DFT results

Crystal; Space group; Case; Functional; Remark; Result
HgC4N2H4Br2; C2/m, no. 12; neutral missing H atom, vs. pure elements, 26 atoms/cell; r2SCAN+D3(BJ); -; formation energy 2.61 eV
ordered Cd0.75Zn0.25Te; I-42m, no. 121; -; HSE06; -; computed band gap 1.78 eV
CuAgSr; P-6m2, no. 187; -; PET-OMAD-S (machine-learned potential); -; "shear modulus (Hill average) 19.70 GPa; Young's modulus (Hill average) 51.68 GPa; elastic constant C11 86.38 GPa; elastic constant C12 49.41 GPa; elastic constant C13 30.17 GPa; elastic constant C33 48.39 GPa"
Al2Ga4PAs5; P1, no. 1; neutral P self-interstitial, 24 atoms per supercell; r2SCAN; -; "computed widest gap near the Fermi level 0.528 eV; computed gap between filled and empty levels 0.000 eV"
In5Sr (100) surface; Cmmm, no. 65; 9.4 Å thick film; HSE06; -; density of states within about 0.2 eV of the Fermi level 0.479 states/eV per atom
Nb6InS8; P3; neutral S interstitial, 30-atom cell, from the pure elements; r2SCAN; -; formation energy 0.52 eV
ordered K0.5Na0.5LaSn2O6; I4/mmm, no. 139; -; mBJ; -; computed band gap 2.98 eV
RuRh3Co5; Fmm2; -; r2SCAN; -; "density of states within about 0.4 eV of the Fermi level 1.044 states/eV per atom; spin polarisation near the Fermi level -30.89 %; largest spin moment on one atom 2.057 μB; energy of mixing from Rh4Co5 and Ru4Co5 in the I4/mmm structure 13.03 meV/atom"
Li2MgSiSe4; I-42m, no. 121; -; PBEsol; -; formation energy -0.95 eV per atom
PtIr5Sc6 (010) surface; Cmmm, no. 65; 6.6 Å thick film; HSE06; -; density of states within about 0.2 eV of the Fermi level 0.334 states/eV per atom
KGeO6I; P312, no. 149; neutral missing O atom, 27 atoms per supercell; HSE06; -; "computed widest gap near the Fermi level 3.776 eV; computed gap between filled and empty levels 3.776 eV"
Al2Mo4WTa; R-3m, no. 166; neutral Al-on-Mo antisite (8-fold site), vs. pure elements, 32 atoms/cell; AM05; doubtful: it includes the strain energy of another functional's geometry; formation energy -0.53 eV
tetragonal zircon bismuth vanadium tetraoxide; -; Al on the vanadium site, 1 out of 6; r2SCAN; -; substitution energy 3.73 eV
Hg4Cd3Te7; Cm, no. 8; -; mBEEF; -; computed gap between filled and empty levels 0.000 eV
MgZnIn2As2Se2; Pm; -; LDA; doubtful: it includes the strain energy of another functional's geometry; energy of mixing from ZnInAsSe and MgInAsSe in the R3m structure 1.170 meV/atom
ZnPt5Rh4 (101) surface; P4/mmm, no. 123; 8.1 Å thick film; HISS; -; density of states within about 0.2 eV of the Fermi level 0.694 states/eV per atom